Task: estimate the r2SCAN meta-GGA result for monoclinic SrLaO2(O2) (Cm) (remark: the magnetic order is undecided).
Answer: site magnetic moment (max.) 0.31 μB, μ_0M_s 0.12 T and E(lowest non-FM order) − E(FM) 0.0 meV per magnetic atom

Task: estimate the r2SCAN meta-GGA result for tetragonal Mn5Fe3As4 (P-42m).
Answer: site magnetic moment (max.) 3.95 μB, μ_0M_s 0.00 T, absolute value of the spin polarization at EF 0.00 % and E(lowest non-FM order) − E(FM) -138 meV per magnetic atom

Task: estimate the r2SCAN meta-GGA result for ZrFeSn (F-43m).
Answer: site magnetic moment (max.) 2.23 μB, μ_0M_s 0.35 T, absolute value of the spin polarization at EF 8 % and E(lowest non-FM order) − E(FM) 17.6 meV per magnetic atom

Q: What does r2SCAN meta-GGA give for tetragonal Ni3Pt2Te (P4/nmm) (remark: the magnetic order is undecided)?
A: The site magnetic moment (max.) is 1.00 μB, the μ_0M_s is 0.30 T, the absolute value of the spin polarization at EF is 57 % and the E(lowest non-FM order) − E(FM) is 0.0 meV per magnetic atom.

Task: estimate the r2SCAN meta-GGA result for tetragonal LiCoP (P4/nmm) (remark: the magnetic order is undecided).
Answer: site magnetic moment (max.) 0.47 μB, μ_0M_s 0.13 T, absolute value of the spin polarization at EF 45 % and E(lowest non-FM order) − E(FM) 0.0 meV per magnetic atom

Q: What does r2SCAN meta-GGA give for tetragonal FeCo2 (I4/mmm)?
A: The site magnetic moment (max.) is 2.99 μB, the μ_0M_s is 2.26 T, the absolute value of the spin polarization at EF is 58 % and the E(lowest non-FM order) − E(FM) is 239 meV per magnetic atom.

Q: What does r²SCAN+U give for triclinic Sr16CuCo7Mo8O48 (P-1)?
A: The site magnetic moment (max.) is 2.61 μB, the μ_0M_s is 0.02 T and the E(lowest non-FM order) − E(FM) is -8 meV per magnetic atom.

Task: estimate the r2SCAN meta-GGA result for triclinic Ni3Nb7O20 (P-1) (remark: the magnetic order is undecided).
Answer: site magnetic moment (max.) 1.62 μB, μ_0M_s 0.17 T, absolute value of the spin polarization at EF 69 % and E(lowest non-FM order) − E(FM) 3 meV per magnetic atom

Task: estimate the r²SCANh result for monoclinic In8Ga6AlMoF32 (P2/m) (remark: the magnetic order is undecided).
Answer: site magnetic moment (max.) 1.71 μB and μ_0M_s 0.05 T

Task: estimate the r²SCAN+U result for triclinic Mg24CrV5O30 (P1).
Answer: site magnetic moment (max.) 3.09 μB, μ_0M_s 0.00 T and E(lowest non-FM order) − E(FM) -78 meV per magnetic atom

Q: What does r2SCAN meta-GGA give for hexagonal MgMn2Cr2Te5 (P63/mmc) (remark: the magnetic order is undecided)?
A: The site magnetic moment (max.) is 4.36 μB, the μ_0M_s is 0.00 T, the absolute value of the spin polarization at EF is 0.00 % and the E(lowest non-FM order) − E(FM) is -42 meV per magnetic atom.

Task: estimate the GGA-PBEsol result for monoclinic K2MnPt9Si5 (C2).
Answer: site magnetic moment (max.) 3.89 μB, μ_0M_s 0.00 T, absolute value of the spin polarization at EF 0.00 % and E(lowest non-FM order) − E(FM) -24 meV per magnetic atom

Task: estimate the HSE06 hybrid DFT result for orthorhombic La3VO6 (Cmc21) (remark: the magnetic order is undecided).
Answer: site magnetic moment (max.) 1.44 μB, μ_0M_s 0.15 T and E(lowest non-FM order) − E(FM) 0.0 meV per magnetic atom

Q: What does r²SCAN+rVV10 give for triclinic zirconium dibromide (P-1)?
A: The site magnetic moment (max.) is 0.22 μB, the μ_0M_s is 0.00 T and the E(lowest non-FM order) − E(FM) is -47 meV per magnetic atom.

Q: What does r2SCAN meta-GGA give for orthorhombic Fe7AlB6 (Amm2)?
A: The site magnetic moment (max.) is 2.86 μB, the μ_0M_s is 1.33 T, the absolute value of the spin polarization at EF is 28 % and the E(lowest non-FM order) − E(FM) is 11 meV per magnetic atom.

Q: What does r2SCAN meta-GGA give for VWNiPt3 (Pmmn)?
A: The site magnetic moment (max.) is 1.13 μB, the μ_0M_s is 0.00 T, the absolute value of the spin polarization at EF is 0.00 % and the E(lowest non-FM order) − E(FM) is -62 meV per magnetic atom.

Task: estimate the r²SCAN+U result for monoclinic NiTi(PO4)2 (P21/c) (remark: the magnetic order is undecided).
Answer: site magnetic moment (max.) 1.69 μB, μ_0M_s 0.00 T and E(lowest non-FM order) − E(FM) -2 meV per magnetic atom

Task: estimate the r2SCAN meta-GGA result for Mn13Ge2 (P-1).
Answer: site magnetic moment (max.) 3.78 μB, μ_0M_s 0.00 T, absolute value of the spin polarization at EF 0.00 % and E(lowest non-FM order) − E(FM) -148 meV per magnetic atom

Q: What does r2SCAN meta-GGA give for rhombohedral CdSc8In22TcS48 (R3) (remark: the magnetic order is undecided)?
A: The site magnetic moment (max.) is 2.00 μB, the μ_0M_s is 0.02 T and the E(lowest non-FM order) − E(FM) is 0.0 meV per magnetic atom.

Task: estimate the r²SCAN+U result for triclinic Sr7LaMn8Se8O48 (P1) (remark: the magnetic order is undecided).
Answer: site magnetic moment (max.) 3.29 μB, μ_0M_s 0.01 T and E(lowest non-FM order) − E(FM) -1 meV per magnetic atom

Q: What does r2SCAN meta-GGA give for triclinic Al4Nb3O14 (P-1) (remark: the magnetic order is undecided)?
A: The site magnetic moment (max.) is 0.70 μB, the μ_0M_s is 0.06 T and the E(lowest non-FM order) − E(FM) is 0.0 meV per magnetic atom.

Task: estimate the HSE06 hybrid DFT result for orthorhombic Bi12NiGa11O48 (Cmmm) (remark: the magnetic order is undecided).
Answer: site magnetic moment (max.) 2.16 μB and μ_0M_s 0.04 T

Task: estimate the r2SCAN meta-GGA result for rhombohedral MnPt4 (R-3m).
Answer: site magnetic moment (max.) 4.13 μB, μ_0M_s 0.00 T, absolute value of the spin polarization at EF 0.00 % and E(lowest non-FM order) − E(FM) -8 meV per magnetic atom

Q: What does r2SCAN meta-GGA give for tetragonal GeIr2O6 (P42/mnm)?
A: The site magnetic moment (max.) is 0.19 μB, the μ_0M_s is 0.00 T and the E(lowest non-FM order) − E(FM) is -9 meV per magnetic atom.